Simulation summary

single-layer HfS₂ on a NiAl(110) electrode / r2SCAN+rVV10 / unrelaxed interfacial cleavage energy: 0.614 J m-2 / vertical distance between the monolayer and the surface: 2.368 angstrom / WF of the contact: 4.887 eV / ΔE_vac on adding the sheet: 0.096 eV
orthorhombic GeF₂(011)/cubic RbHgF₃(100) / r2SCAN+rVV10 / work of separation per unit area: 1.13 J m-2 / minimum interfacial distance: 1.75 angstrom / potential step due to the interface dipole: 0.57 eV
MgCu₂ on an O-terminated diamond(100) substrate / r2SCAN meta-GGA / specific interfacial energy: -3.98 J m-2
Ti₃Pd₅ on a Si(100) substrate / r2SCAN with HSE06 band edges (remark: this method failed its lab check) / n-type barrier height: 0.45 eV / p-type barrier height: 0.67 eV
HfSi₂ on an AlGaN₂(0001̄) substrate / r2SCAN with HSE06 band edges (remark: this method failed its lab check) / n-type barrier height: 2.17 eV / p-type barrier height: 2.02 eV
α-FeSi2 on AlN(0001) / r2SCAN with HSE06 band edges (remark: this method failed its lab check) / n-type barrier height: 2.24 eV / p-type barrier height: 3.37 eV
monoclinic La₂SiO₅(010)/body-centered cubic W(100) / r2SCAN+rVV10 (remark: an idealized interface; this method failed its lab check) / inverse interface capacitance with both electronic and lattice screening: -1.6 m²/F / ΔEOT in the static (relaxed-ion) limit: -0.5 angstrom
Y₃Ga electrode on HfO₂ / r2SCAN meta-GGA (remark: a learned potential made the glass) / workfunction of the detached gate metal: 3.070 eV